Within LAK + Landauer transport, the Σ25 (710)[001] symmetric tilt grain boundary in bcc W (remark: the same calculation in r2SCAN missed its lab check) is found to have a RA product of 0.785 fΩ m², a R̄ of 38.0 % and a conductance per area from the Landauer formula of 0.4834 ×10¹⁵ S/m².

Within PBEsol + Landauer transport, the fcc Ir(111) / 3.5 F atoms per nm² / fcc Ir(111) junction (listed from the bottom up, close-packed rows parallel, the two leads aligned) (remark: the same calculation in r2SCAN missed its lab check on sharp joins of pure metals; an idealized interface) is found to have a RA product of 0.461 fΩ m², a R̄ of 46.6 % and a conductance per area from the Landauer formula of 1.011 ×10¹⁵ S/m².